DFT results

When a W_Te⁰ center in trigonal Mo₂WS₅Te (space group #156) (supercell size: 36 atoms) is calculated with PBEsol, the calculated energy of the lowest unoccupied state relative to the highest occupied state is 0.000 eV.
We ran AM05 on Ca2AlGeAs (space group P-1) (remark: doubtful: the k-points may have missed a band edge, or a crossing of bands) and found that its calculated energy of the lowest unoccupied state relative to the highest occupied state is 0.090 eV.
We ran HSE06 on an In_As⁰ center (site 2 of 4) in trigonal AlIn₂PAs₂ (space group #156) (supercell size: 48 atoms) and found that its calculated energy of the lowest unoccupied state relative to the highest occupied state is 0.000 eV.
When a Zn_Si center (site 1 of 8) in 24R-carborundum (12.5% Zn substitution) is calculated with PBEsol, the calculated energy of the lowest unoccupied state relative to the highest occupied state is 0.000 eV.
When a Ca_Sn center in rock-salt stannous selenide (on 1 of 16 sublattice sites) is calculated with HISS, the calculated energy of the lowest unoccupied state relative to the highest occupied state is 0.000 eV.
When a Ga_Si center (site 2 of 4) in monoclinic Ge₂Si (space group #8) (6.25% Ga substitution) is calculated with PBEsol, the calculated energy of the lowest unoccupied state relative to the highest occupied state is 0.000 eV.
When a neutral Ca-on-Cu antisite in quadruple perovskite CaCu3Mn4O12 (space group Im-3) (40-atom cell) is calculated with N12, the calculated energy of the lowest unoccupied state relative to the highest occupied state is 0.031 eV.
When a Va_P⁰ center (site 5 of 6) in monoclinic Al₄GaB₃P₈ (space group #8) (supercell size: 32 atoms) is calculated with r2SCAN+rVV10 (remark: doubtful: the moment doesn't fit the electron count, so bands are partly filled on this k-mesh), the calculated energy of the lowest unoccupied state relative to the highest occupied state is 0.000 eV.
We ran HSE06 on Ga substituting for Cu (site 1 of 2) in Cu2ZnSnS4 (space group I-4) (1 in 10) and found that its calculated energy of the lowest unoccupied state relative to the highest occupied state is 0.000 eV.
We ran DSH on a Pb_Al center (site 2 of 4) in trigonal Al₄Ga₂AsSb₅ (space group #156) (on 1 of 16 sublattice sites) and found that its calculated energy of the lowest unoccupied state relative to the highest occupied state is 0.000 eV.
When a Ge_Ga center (site 2 of 2) in rhombohedral ordered Ga₀.₅Al₀.₅Sb (space group #160) (on 1 of 8 sublattice sites) is calculated with r2SCAN+SOC, the calculated energy of the lowest unoccupied state relative to the highest occupied state is 0.000 eV.
We ran rVV10 on a Se_Sb center (site 1 of 2) in hexagonal GST147 (on 1 of 16 sublattice sites) and found that its calculated energy of the lowest unoccupied state relative to the highest occupied state is 0.000 eV.
When a S_Se⁰ center (site 3 of 3) in monoclinic ZnHgSSe (space group #8) (supercell size: 48 atoms) is calculated with PBEsol, the calculated energy of the lowest unoccupied state relative to the highest occupied state is 0.000 eV.
We ran LDA on a Cd_In center in indium monoantimonide (on 1 of 16 sublattice sites) and found that its calculated energy of the lowest unoccupied state relative to the highest occupied state is 0.000 eV.
When an Au_Ti center in ramsdellite titanium(IV) oxide (on 1 of 8 sublattice sites) is calculated with PBEsol+U, the calculated energy of the lowest unoccupied state relative to the highest occupied state is 0.156 eV.
We ran r²SCAN on a Sn_Si⁰ center (site 3 of 5) in tetragonal ordered Sn₀.₂₅Si₀.₇₅ (space group #115) (supercell size: 24 atoms) and found that its calculated energy of the lowest unoccupied state relative to the highest occupied state is 0.140 eV.
We ran r2SCAN0 on orthorhombic copper(II) metasilicate (space group #51) (remark: not the ground state) and found that its calculated energy of the lowest unoccupied state relative to the highest occupied state is 5.402 eV and its highest spin moment of any atom is 0.782 μ_B.
When a Si_Al center (site 4 of 4) in trigonal Al₂BP₂As (space group #156) (on 1 of 16 sublattice sites) is calculated with PBEsol, the calculated energy of the lowest unoccupied state relative to the highest occupied state is 0.000 eV.
When Cd substituting for Ga (site 1 of 3) in In2Ga5Sb7 (space group I-4m2) (1 in 10) is calculated with LDA, the calculated energy of the lowest unoccupied state relative to the highest occupied state is 0.000 eV.
When a Sb_Sn center (next to 1 Ge, 1 Si and 2 Sn) in triclinic Sn₃Ge₅Si₆ (space group #1) (on 1 of 6 sublattice sites) is calculated with optB86b-vdW, the calculated energy of the lowest unoccupied state relative to the highest occupied state is 0.000 eV.
When a Sn_Ga center (site 2 of 2) in tetragonal Ga₂AuAgSe₄ (space group #82) (25% Sn substitution) is calculated with HSE06, the calculated energy of the lowest unoccupied state relative to the highest occupied state is 0.000 eV.
We ran r2SCAN+D4 on S substituting for Cl in Cs2NaBiCl6 (space group Fm-3m) (1 in 18) (remark: doubtful: the cell's symmetry or starting geometry may have kept it from a lower structure) and found that its calculated energy of the lowest unoccupied state relative to the highest occupied state is 0.000 eV.
When Cd substituting for Ga (site 2 of 2) in In3Ga2AsSb4 (space group C2) (1 in 6) is calculated with PBEsol, the calculated energy of the lowest unoccupied state relative to the highest occupied state is 0.000 eV.
We ran BEEF-vdW on a Cu_Mo center in hexagonal moly disilicide (on 1 of 9 sublattice sites) and found that its calculated energy of the lowest unoccupied state relative to the highest occupied state is 0.000 eV.